- amorphous InGaZnO4 (cooled at 270 K/ps), H atom (neighbours Ga at 1.65 Å (which has 4 O), In at 2.19 Å (4 O), In at 2.28 Å (5 O); nearest O at 2.46 and 2.53 Å) at an O vacancy holding two H (charge +2; as one H on metal and a hydroxyl; the missing O was bonded to 2 In, 1 Ga and 1 Zn; nearest metals Ga at 1.7 Å, Zn at 2.2 Å, In at 2.3 Å, In at 2.3 Å and In at 3.7 Å): HSE06 on r2SCAN geometries (remark: such values missed their lab check, which had only other elements; a learned potential made the glass) nuclear quadrupole coupling constant C_Q of ²H 0.054 MHz, EFG asymmetry parameter η 0.23